Simulation summary

At the r2SCAN+rVV10 level, a 6-atom W cluster on bare C54 TiSi$_{2}$, (001) face (lowest form found, unreacted with the surface) (remark: this method missed its lab check; rests on an intact structure that is metastable against reacting with the surface; the thin slab distorts; the surface is metastable, as it has a lower form) shows a binding energy per atom against isolated adatoms (positive if bound) of 1.43 eV, an energy to detach one atom as an isolated adatom of 1.46 eV, an energy per atom relative to the bulk metal of 1.84 eV, a binding energy per atom against free atoms (positive if bound) of 6.51 eV, an energy to split into adsorbed clusters of 4 and 2 atoms of 1.70 eV and an energy to split into adsorbed clusters of 3 and 3 atoms of 2.16 eV.
At the HSE06+D3(BJ)//r2SCAN+rVV10 level, Ta_2/H:Si(100)-(2×1), each dimer atom singly H-capped (lowest form found, including any reaction with the surface) (remark: the same calculation in r2SCAN+rVV10 missed its lab check; an atom lies within the surface; includes the cost of raising sunken adatoms to the surface; it reacts with the surface, and a lower structure may well be missing) shows a binding energy per atom against isolated adatoms (positive if bound) of 0.56 eV.
At the HSE06 on r2SCAN geometries level, a Zn atom (bonded to 5 O; 3.62 Å from the defect) at interstitial H (charge -1; as a hydroxyl; nearest metals Ga at 2.4 Å, Ga at 2.5 Å, In at 2.6 Å, In at 2.7 Å and Zn at 3.2 Å) in amorphous In-Ga-Zn-O (In:Ga:Zn = 3:1:2) (remark: such values missed their lab check; a learned potential made the glass; it may ionize in a larger cell; metals trap two of the electrons, and in HSE06 such forms are almost never as stable as charge +1) shows a quadrupole coupling C_Q of ⁶⁷Zn of 9.0 MHz.
At the rev-vdW-DF2 level, the H penetration TS at Al$_{3}$Ti(110) (Al-terminated) (the most weakly bound atom of an adsorbed layer of 10.0 H atoms/nm² (7 per cell), with the others left on the surface, between its most stable site on the surface and that up to 2.15 Å deep) shows a height of H above the clean surface's top atoms of -0.43 Å, a distance from H to the nearest Al of 1.72 Å, a distance from H to the nearest Ti of 1.75 Å, a distance from H to the nearest H of 2.10 Å, a distance from H to the nearest other H of the layer of 2.10 Å and a Bader charge of H of -0.86 e.
At the r2SCAN+rVV10//rev-vdW-DF2 level, cyclo[CH$_{2}$CH$_{2}$CH$_{2}$CH$_{2}$CH]* + * → cyclo[CH$_{2}$CH$_{2}$CH$_{2}$CHCH]* + H* over Cu(111) (remark: not checked against measurements) shows a reaction energy (each species adsorbed separately) of -0.26 eV.
At the PBEsol level, the band of the O-H stretch of weakly hydrogen-bonded OH bonded to Si (the higher in wavenumber of 2 such; 3 modes per cell) at the reacting site before the step O-H* + RuCpEt(CO)2 → O-Ru(C5H5)(CO)2* + C2H6 on low-cristobalite SiO$_{2}$(101) (single-silanol coverage: 4.9 nm⁻²) (1.6 nm² cell) (remark: such values missed their lab check in r2SCAN+rVV10) shows a harmonic wavenumber (intensity-weighted mean) of 3589 cm-1.
At the r2SCAN ΔSCF on r2SCAN+rVV10 geometries level, an O atom (in CO; bonded to C) of reacted tricarbonyl(2,3-dimethylbutadiene)ruthenium (split into C8H10O2Ru (on W) and CO (on W)) on bare (110)-oriented tungsten surface (coverage 0.88 per nm²) (remark: not checked against measurements; other products may be lower) shows an initial-state part of the O 1s shift (relative to O bonded to C in gaseous Ru(dmbd)(CO)3, after adding the adsorbate-free surface's work function) of -0.12 eV.
According to ωB97M-V/SMD//B3LYP-D4, the aqueous reaction HF + Si(NH2)3(NHSi(OH)3) → Si(NH2)4 + SiF(OH)3 (undissociated molecules at 1 mol/L in pure water, no explicit solvent) (remark: checked against only a few measurements; the continuum hydrates HF too weakly) has a Gibbs energy of reaction at 25 °C of -66.8 kJ/mol and an electronic energy of reaction of -49.2 kJ/mol.
At the HSE06 level, a complex of N substituting for O and W substituting for Hf in HZO (Pc) (polar orthorhombic phase, Hf and Zr in alternate (001) planes, charge -1, spin 1, on the O site with 2 Hf and 2 Zr at a mean 2.19 Å, about C1 symmetry, nucleus: N with 1 W at 2.05 Å, 2 Zr at 2.09 to 2.18 Å and 1 Hf at 2.19 Å, part of the defect, 2.05 Å from the atom with the most spin) shows a principal ¹⁴N hyperfine value (smallest in size) of 0.23 MHz, a principal ¹⁴N hyperfine value (middle in size) of -1.58 MHz, a principal ¹⁴N hyperfine value (largest in size) of -3.87 MHz and a core-polarization part of the isotropic ¹⁴N hyperfine coupling of -0.90 MHz.
According to RPBE//r2SCAN+rVV10, the removal of one surface atom as Ag(g) on initially bare Ag(100), after adsorbing 24.1 O per nm² (1.33 nm² cell) (remark: not checked against measurements; a rebuilt layer, which a real surface needn't reach; an upper bound; the slab may be too thin) has a removal energy (at the easiest site found, with any ligands taken from the surface) of 1.91 eV.
According to PBEsol on r2SCAN geometries, Ru diffusion via vacancies in ScAl (Pm-3m) (on Al's site, paired with a vacancy of Al) (remark: not checked against measurements) has a solute-vacancy binding energy (positive if they attract) of 0.14 eV.
According to r2SCAN, an O atom (bonded to 4 In; 3.02 Å from the defect) at interstitial H (charge -1; as a hydroxyl; nearest metals In at 2.6 Å, In at 2.6 Å, In at 2.7 Å, In at 2.8 Å and In at 3.1 Å) in amorphous In-Ga-Zn oxide (In:Ga:Zn = 10:1:1) (remark: such values missed their lab check; a learned potential made the glass; it may ionize in a larger cell; metals trap two of the electrons, and in HSE06 such forms are almost never as stable as charge +1; the sign means little, as η is near 1) has a quadrupole coupling C_Q of ¹⁷O of 1.79 MHz and a field-gradient asymmetry η of 0.94.